compound	system	theory	remark	initial-state In 1s core-level shift (CLS) from the mean In binding energy in the defect-free film [eV]	In 1s binding energy shift without final-state effects, relative to the same atom in the absence of the defect [eV]
amorphous InGaZnO4	In atom (neighbours O at 2.12, 2.17, 2.19, 2.31 and 2.63 Å; H at 1.78 Å; nearest metal Zn at 3.08 Å; 1.78 Å from the defect) at an O vacancy holding one H (charge +1; as H on metal; the missing O was bonded to 1 In, 1 Ga and 1 Zn; nearest metals In at 1.9 Å, Ga at 2.3 Å, Zn at 2.4 Å, In at 2.8 Å and In at 3.4 Å)	r²SCAN	not checked against measurements; a learned potential made the glass; without the cell's charged background, about 0.2 eV higher per unit of positive charge; with the core hole its sign may differ	0.13	-0.26